| formula | symmetry | case | functional | remark | result |
|---|---|---|---|---|---|
| monoclinic Y3Cu2Pd2Ga4 | Cm | (001) biaxial strain, ε = +1.5% | GGA-PBEsol | - | cell volume per atom 18.2 Å³ per atom |
| L12 AgCu3 | Pm-3m | - | GGA-PBEsol | - | lowest zone-center optical phonon frequency (negative if imaginary) 132.2 cm⁻¹ |
| orthorhombic TaFeIrNi | Pmmm | - | r²SCAN | without LO-TO splitting | highest optical phonon frequency at Γ 252 cm⁻¹ |
| YSi2 | Cmcm | - | HSE | - | near-Fermi-level density of states (DOS, window half-width ≈ 0.2 eV) 0.338 states/eV per atom |
| Rn | Im-3m | at 1.5 GPa | rVV10 | - | cell volume per atom 51.7 Å³ per atom |
| rhombohedral Mg2CoZn3 | R-3m | +3.6% shear, axes [11-20] and [1-100] | SCAN+rVV10 | - | near-Fermi-level density of states (DOS, window half-width ≈ 0.2 eV) 0.491 states/eV per atom |
| hexagonal Mo3Se4Te2 | P-6m2 | - | LDA | doubtful: it includes the strain energy of another functional's geometry | formation enthalpy -0.55 eV per atom |
| monoclinic Ba2Si3O8 (dibarium trisilicate) | P21 | (001) plane strained biaxially by +1.5%, remaining dimensions unchanged | r²SCAN | - | mean nearest-neighbor separation 1.779 Å; shortest O–X distance (X in the first shell) 1.582 Å; distance from O to its farthest first-shell neighbor 1.672 Å |